Calculated properties

formula  space group  functional  result
MoTaKO<sub>6</sub>  P3  r²SCAN  3p orbital population per K atom (occupied states) 6.0; occupied K 3p band centre relative to the VBM -10.25 eV; 5d orbital population per Ta atom (occupied states) 2.3; occupied Ta 5d band centre relative to the VBM -2.95 eV; 4d orbital population per Mo atom (occupied states) 3.3; occupied Mo 4d band centre relative to the VBM -3.90 eV
CdGaAlTeS3  P1  r²SCAN+rVV10  5s orbital population per Te atom (occupied states) 1.7; occupied Te 5s band centre relative to the VBM -10.19 eV; 5p orbital population per Te atom (occupied states) 4.5; occupied Te 5p band centre relative to the VBM -1.53 eV; 3p orbital population per S atom (occupied states) 4.8; occupied S 3p band centre relative to the VBM -2.51 eV
Ba3In2O4S2  I4/mmm  r²SCAN  2p orbital population per O atom (occupied states) 5.1; occupied O 2p band centre relative to the VBM -1.80 eV; 3p orbital population per S atom (occupied states) 5.2; occupied S 3p band centre relative to the VBM -1.10 eV
AlInZn  Pm  r²SCAN  3d orbital population per Zn atom (occupied states) 9.9; barycentre of the filled part of the Zn 3d band referenced to the Fermi energy -7.98 eV; 5s orbital population per In atom (occupied states) 1.3; barycentre of the filled part of the In 5s band referenced to the Fermi energy -4.94 eV; 5p orbital population per In atom (occupied states) 2.0; barycentre of the filled part of the In 5p band referenced to the Fermi energy -3.44 eV
Pb<sub>2</sub>SrCs<sub>3</sub>F<sub>9</sub>  P-3m1  r²SCAN  2p orbital population per F atom (occupied states) 5.7; occupied F 2p band centre relative to the VBM -3.21 eV
PtCoGe<sub>4</sub>  R-3m  r²SCAN  3d orbital population per Co atom (occupied states) 8.0; barycentre of the filled part of the Co 3d band referenced to the Fermi energy -1.91 eV; 5d orbital population per Pt atom (occupied states) 8.9; barycentre of the filled part of the Pt 5d band referenced to the Fermi energy -4.39 eV; 4s orbital population per Ge atom (occupied states) 1.5; barycentre of the filled part of the Ge 4s band referenced to the Fermi energy -8.90 eV
actinium iodide  P6<sub>3</sub>/m  r²SCAN+rVV10  6d orbital population per Ac atom (occupied states) 1.8; 5f orbital population per Ac atom (occupied states) 0.5; occupied Ac 5f band centre relative to the VBM -2.73 eV; 5p orbital population per I atom (occupied states) 5.2; occupied I 5p band centre relative to the VBM -1.53 eV
Na<sub>3</sub>P<sub>3</sub>O<sub>6</sub>N<sub>3</sub>H<sub>3</sub>·H<sub>2</sub>O  C2  r²SCAN  3p orbital population per P atom (occupied states) 1.3; occupied P 3p band centre relative to the VBM -5.52 eV; 2p orbital population per O atom (occupied states) 5.1; occupied O 2p band centre relative to the VBM -2.58 eV; 2p orbital population per N atom (occupied states) 4.5; occupied N 2p band centre relative to the VBM -4.16 eV
Ba<sub>3</sub>GeCl<sub>2</sub>  Immm  r²SCAN+rVV10  5p orbital population per Ba atom (occupied states) 5.9; barycentre of the filled part of the Ba 5p band referenced to the Fermi energy -14.22 eV; 4s orbital population per Ge atom (occupied states) 1.7; barycentre of the filled part of the Ge 4s band referenced to the Fermi energy -6.94 eV; 4p orbital population per Ge atom (occupied states) 4.5; barycentre of the filled part of the Ge 4p band referenced to the Fermi energy -0.70 eV
SrPd6Ge4  P-6m2  r²SCAN  4d orbital population per Pd atom (occupied states) 9.3; barycentre of the filled part of the Pd 4d band referenced to the Fermi energy -3.66 eV; 4s orbital population per Ge atom (occupied states) 1.5; barycentre of the filled part of the Ge 4s band referenced to the Fermi energy -9.15 eV; 4p orbital population per Ge atom (occupied states) 2.8; barycentre of the filled part of the Ge 4p band referenced to the Fermi energy -3.91 eV
TlNa<sub>2</sub>PSe<sub>4</sub>  P-42<sub>1</sub>c  r²SCAN+rVV10  6s orbital population per Tl atom (occupied states) 1.9; occupied Tl 6s band centre relative to the VBM -4.25 eV; 6p orbital population per Tl atom (occupied states) 1.1; 3p orbital population per P atom (occupied states) 2.9; 4p orbital population per Se atom (occupied states) 4.6; occupied Se 4p band centre relative to the VBM -2.01 eV
Li<sub>2</sub>Ca<sub>2</sub>P<sub>6</sub>O<sub>18</sub>·8H<sub>2</sub>O  P-1  r²SCAN  1s orbital population per H atom (occupied states) 0.4; occupied H 1s band centre relative to the VBM -6.08 eV; 3p orbital population per P atom (occupied states) 1.1; occupied P 3p band centre relative to the VBM -5.31 eV; 2p orbital population per O atom (occupied states) 5.0; occupied O 2p band centre relative to the VBM -2.74 eV
NpBi<sub>2</sub>Rb<sub>2</sub>S<sub>6</sub>  C2/m  r²SCAN+rVV10  5f orbital population per Np atom (occupied states) 3.9; occupied Np 5f band centre relative to the VBM -0.86 eV; 3p orbital population per S atom (occupied states) 4.7; occupied S 3p band centre relative to the VBM -2.20 eV
Ni<sub>2</sub>YGe  P6<sub>3</sub>/mmc  r²SCAN  4d orbital population per Y atom (occupied states) 2.1; barycentre of the filled part of the Y 4d band referenced to the Fermi energy -2.58 eV; 3d orbital population per Ni atom (occupied states) 8.9; barycentre of the filled part of the Ni 3d band referenced to the Fermi energy -2.01 eV; 4s orbital population per Ge atom (occupied states) 1.4; barycentre of the filled part of the Ge 4s band referenced to the Fermi energy -9.64 eV
V<sub>5</sub>Nb<sub>5</sub>Ge<sub>6</sub>  Amm2  r²SCAN  4d orbital population per Nb atom (occupied states) 4.3; barycentre of the filled part of the Nb 4d band referenced to the Fermi energy -2.34 eV; 3d orbital population per V atom (occupied states) 4.0; barycentre of the filled part of the V 3d band referenced to the Fermi energy -1.85 eV; 4s orbital population per Ge atom (occupied states) 1.3; barycentre of the filled part of the Ge 4s band referenced to the Fermi energy -9.64 eV
Zr<sub>20</sub>Ge<sub>13</sub>  P2/m  r²SCAN  4d orbital population per Zr atom (occupied states) 3.1; barycentre of the filled part of the Zr 4d band referenced to the Fermi energy -1.85 eV; 4s orbital population per Ge atom (occupied states) 1.3; barycentre of the filled part of the Ge 4s band referenced to the Fermi energy -8.83 eV; 4p orbital population per Ge atom (occupied states) 3.0; barycentre of the filled part of the Ge 4p band referenced to the Fermi energy -2.74 eV
FrP7  Pbcm  r²SCAN+rVV10  3p orbital population per P atom (occupied states) 3.4; occupied P 3p band centre relative to the VBM -3.99 eV
Ir<sub>2</sub>Zr<sub>2</sub>Mg  Immm  r²SCAN  4d orbital population per Zr atom (occupied states) 3.1; barycentre of the filled part of the Zr 4d band referenced to the Fermi energy -2.58 eV; 5d orbital population per Ir atom (occupied states) 8.1; barycentre of the filled part of the Ir 5d band referenced to the Fermi energy -3.07 eV
Fe4Rh5Au  P4/mmm  r²SCAN  3d orbital population per Fe atom (occupied states) 6.4; barycentre of the filled part of the Fe 3d band referenced to the Fermi energy -3.97 eV; 4d orbital population per Rh atom (occupied states) 8.4; barycentre of the filled part of the Rh 4d band referenced to the Fermi energy -2.98 eV; 5d orbital population per Au atom (occupied states) 9.7; barycentre of the filled part of the Au 5d band referenced to the Fermi energy -4.10 eV
CaFeO<sub>5</sub>As  P2<sub>1</sub>2<sub>1</sub>2<sub>1</sub>  r²SCAN+U  3d orbital population per Fe atom (occupied states) 5.7; occupied Fe 3d band centre relative to the VBM -5.72 eV; 4s orbital population per As atom (occupied states) 0.5; occupied As 4s band centre relative to the VBM -9.44 eV; 4p orbital population per As atom (occupied states) 1.2; occupied As 4p band centre relative to the VBM -5.67 eV
AuSiF<sub>6</sub>  P-1  r²SCAN  5d orbital population per Au atom (occupied states) 9.2; occupied Au 5d band centre relative to the VBM -1.77 eV; 3p orbital population per Si atom (occupied states) 0.6; occupied Si 3p band centre relative to the VBM -5.87 eV; 2p orbital population per F atom (occupied states) 5.6; occupied F 2p band centre relative to the VBM -3.79 eV
Tb<sub>2</sub>Ba<sub>3</sub>O<sub>5</sub>Cl<sub>2</sub>  I4/mmm  r²SCAN  5p orbital population per Ba atom (occupied states) 5.9; occupied Ba 5p band centre relative to the VBM -11.38 eV; 5d orbital population per Tb atom (occupied states) 1.4; occupied Tb 5d band centre relative to the VBM -1.95 eV; 2p orbital population per O atom (occupied states) 5.1; occupied O 2p band centre relative to the VBM -1.27 eV
Cu<sub>5</sub>LaSi<sub>3</sub>  Cmcm  r²SCAN  3p orbital population per Si atom (occupied states) 3.3; barycentre of the filled part of the Si 3p band referenced to the Fermi energy -3.57 eV
SrMg2Al9  R-3m  r²SCAN  3p orbital population per Al atom (occupied states) 2.4; barycentre of the filled part of the Al 3p band referenced to the Fermi energy -3.66 eV